Calculated properties

r2SCAN predicts that near-interface Sn_Ga plus H in an a-HfO₂/a-InGa₃Zn₂O₈ stack (1.4 Å into the amorphous InGa3Zn2O8 from interface 1) (remark: one site in one model; includes a wider rearrangement of the stack; the passivant doesn't stay bonded at the defect; not checked against measurements) has a passivation reaction energy referenced to H₂ molecules, with the Fermi level at mid-gap of amorphous InGa₃Zn₂O₈ (negative = exothermic) of -2.47 eV. HSE06 predicts that oxygen-vacancy–hydrogen complex near the amorphous SiO₂/amorphous InGaZnO₄ interface (model no. 2) (2.1 Å into the amorphous InGaZnO4 from interface 2) (remark: one site in one model; a lower structure may be missing; the passivant doesn't stay bonded at the defect; its depth differs with its charge; not checked against measurements) has a passivation reaction energy referenced to H₂ molecules, with the Fermi level at mid-gap of amorphous InGaZnO₄ (negative = exothermic) of -1.53 eV. HISS gives near-interface Al_Ga plus H in an a-Al₂O₃/a-InGa₃Zn₂O₈ stack (2.1 Å into the amorphous InGa3Zn2O8 from interface 1) (remark: one site in one model; not checked against measurements) a passivation reaction energy referenced to H₂ molecules, with the Fermi level at mid-gap of amorphous InGa₃Zn₂O₈ (negative = exothermic) of -2.01 eV. r2SCAN predicts that near-interface Hf_In plus H in an a-Al₂O₃/a-In₃GaZn₂O₈ stack (2.4 Å into the amorphous In3GaZn2O8 from interface 1) (remark: one site in one model; not checked against measurements) has a passivation reaction energy referenced to H₂ molecules, with the Fermi level at mid-gap of amorphous In₃GaZn₂O₈ (negative = exothermic) of -1.50 eV. HISS predicts that near-interface Ge_In plus H in an a-HfO₂/a-In₂O₃ stack (3.1 Å into the amorphous In2O3 from interface 1) (remark: one site in one model; includes a wider rearrangement of the stack; not checked against measurements) has a passivation reaction energy referenced to H₂ molecules, with the Fermi level at mid-gap of amorphous In₂O₃ (negative = exothermic) of -2.31 eV. r2SCAN predicts that a Si dangling bond (backed by two Si and one Ge) with added H near the interface of HfO2/SiO2 on Si0.5Ge0.5(001) strained to Si (0.6 Å into the Si0.5Ge0.5 from interface 1, the upper (001) face of Si0.5Ge0.5 against SiO2) (remark: one site in one model; a lower structure may be missing; the same calculation in HSE06 missed its lab check) has an E_pass (vs. H₂ molecules, EF at Si₀.₅Ge₀.₅ midgap, exothermic if negative) of -1.02 eV. HSE06 gives a C dangling bond (backed by three Si) with added H near the interface of SiO2 on the polar faces of 4H-SiC (model 3) (0.9 Å into the 4H-SiC from interface 2, the C face, (000-1), of 4H-SiC against SiO2) (remark: one site in one model; a lower structure may be missing; this method missed its lab check) a passivation energy E_pass vs. H₂ molecules at EF = Ev + Eg/2 of 4H-SiC (exothermic if negative) of -2.19 eV. HISS predicts that an O dangling bond (backed by two Hf) with added H near the interface of amorphous HfO2 on monolayer WSe2 (1.2 Å into the amorphous HfO2 from interface 2) (remark: one site in one model; a lower structure may be missing; not checked against measurements) has a passivation reaction energy (negative if exothermic) exchanging atoms with H2 molecules (Fermi level at mid-gap of monolayer WSe2) of -1.53 eV. r2SCAN gives an O vacancy with added 2 H near the interface of amorphous Al2O3 on amorphous InGaZn4O7 (0.4 Å into the amorphous Al2O3 from interface 2) (remark: one site in one model; a nearby site is lower; a lower state of another sort isn't counted; includes a wider rearrangement of the stack; an unsure charge correction; a lower structure may be missing; the passivant doesn't stay bonded at the defect; not checked against measurements) a passivation reaction energy referenced to H₂ molecules, with the Fermi level at mid-gap of amorphous InGaZn₄O₇ (negative = exothermic) of -2.07 eV. HSE06 gives O-deficient site (V_O) with added H close to the a-HfO₂/a-InGaZnO₄ interface (5.7 Å into the amorphous HfO2 from interface 1) (remark: one site in one model; a lower structure may be missing; the passivant doesn't stay bonded at the defect; includes a wider rearrangement of the stack; not checked against measurements) a passivation reaction energy referenced to H₂ molecules, with the Fermi level at mid-gap of amorphous InGaZnO₄ (negative = exothermic) of -2.33 eV. HSE06 predicts that a Ga dangling bond (backed by two As and one O) with added H near the interface of Al2O3 on cation-terminated In0.5Ga0.5As(001) (0.4 Å into the In0.5Ga0.5As from interface 1, the upper cation-terminated (001) face of In0.5Ga0.5As against Al2O3) (remark: one site in one model; a lower structure may be missing; not checked against measurements) has an E_pass (vs. H₂ molecules, EF at In₀.₅Ga₀.₅As midgap, exothermic if negative) of -0.21 eV.